Calculated properties

compound  symmetry  case  functional  remark  result
La2Ir2Ni  No. 12  Ir-site Ag, on 1 of 12 sublattice sites  r²SCAN+rVV10  doubtful: it includes the strain energy of another functional's geometry  ΔE_sub 1.16 eV
sulphur trioxide (SO3)  No. 14  -  r²SCAN+rVV10  -  calculated maximum gap around the Fermi energy 6.118 eV; calculated E_gap (HOMO-LUMO) 6.118 eV
Ga2AlPAs2  No. 5  Ga-site Pb (next to 3 As and 1 P), on 1 of 12 sublattice sites  HSE06  -  calculated maximum gap around the Fermi energy 1.096 eV; calculated E_gap (HOMO-LUMO) 0.000 eV
TiNbMo6  No. 38  neutral missing Mo atom (site 1 of 4), 32-atom supercell  r²SCAN  -  average outward displacement of the defect's nearest neighbors -0.031 Å; max. displacement of host atoms 0.052 Å
GaAl6P7  No. 146  neutral Cu interstitial defect, 28-atom supercell  LDA  -  calculated maximum gap around the Fermi energy 1.362 eV; calculated E_gap (HOMO-LUMO) 0.000 eV
Pb2CdSeTe2  No. 12  (110) surface plane, film 8.3 angstroms in thickness  HISS  -  calculated E_gap 1.93 eV
ZrNbSe4  No. 10  free-standing 2D crystal, N = 2 layers  HISS+SOC  -  D(E) averaged from about 0.2 eV below to about 0.2 eV above EF 0.353 states/eV per atom
Pb2SnSe2Te  P3m1  Bi substituting for Sn, 1 in 4  r²SCAN+rVV10  -  ΔE_sub 0.70 eV
Mg8SiSn3  No. 221  (111) surface plane, film 11.5 angstroms in thickness  r²SCAN  -  valence band maximum below the vacuum level 3.43 eV
BiGaTeO6  P312  (11-20) surface, 7.8 Å film  TM  -  valence band maximum below the vacuum level 6.97 eV
RhIr3  No. 69  -  r²SCAN  -  mean atomic volume 14.1 Å³ per atom
hafnium(IV) nitride (Hf3N4)  No. 166  (11-20) surface plane, film 8.5 angstroms in thickness  HSE12  -  valence band maximum below the vacuum level 3.90 eV
CsRhSe2  No. 164  neutral missing Cs atom, 36-site supercell, all Δμ = 0 relative to the elemental phases  PET-OMat-S (machine-learned potential)  -  E_f 0.68 eV
Sc3NiCu2  No. 65  (010) surface plane, film 20.2 angstroms in thickness  r²SCAN  -  work function φ 3.51 eV
cobalt distannide (CoSn2)  No. 140  Co-site Ru, on 1 of 8 sublattice sites  r²SCAN+rVV10  -  D(E) averaged from about 0.4 eV below to about 0.4 eV above EF 0.504 states/eV per atom
ZrTaSi  No. 139  (001) surface plane, film 21.9 angstroms in thickness  HSE06  -  calculated E_gap 0.00 eV